## ferroelectric orthorhombic HfO₂, silicon–oxygen defect pair (Si(Hf)–Oᵢ), charge 0, C1 symmetry, atom: the defect's Si, with 6 O as neighbours
r²SCAN results
remark: the structure may be metastable in r2SCAN
on-site force constant along the stiffest axis (all other atoms fixed): 37.3 eV/Å²
on-site force constant along the intermediate principal axis (all other atoms fixed): 21.4 eV/Å²
on-site IFC (softest axis, other atoms fixed): 16.5 eV/Å²

## wurtzite GaN in P63mc, interstitial F next to interstitial F, charge -2, Cs symmetry, atom: the other of the defect's two F, with 3 Ga as neighbours
r²SCAN results
on-site force constant along the stiffest axis (all other atoms fixed): 17.7 eV/Å²
on-site force constant along the intermediate principal axis (all other atoms fixed): 9.56 eV/Å²
on-site IFC (softest axis, other atoms fixed): 6.72 eV/Å²